Computed values

| Formula | Symmetry | Theory | Remark | Result |
|---|---|---|---|---|
| Ca23CrSn4O32 | P2/m | r²SCANh | the magnetic order is undecided | highest magnetic moment on any atom 3.29 μB; spontaneous magnetization 0.05 T |
| eta-W4Co2C | - | r2SCAN meta-GGA | - | highest magnetic moment on any atom 0.97 μB; spontaneous magnetization 0.24 T; absolute spin polarisation at the Fermi level 35 %; energetic preference for ferromagnetism over the lowest-lying alternative ordering 11 meV per magnetic atom |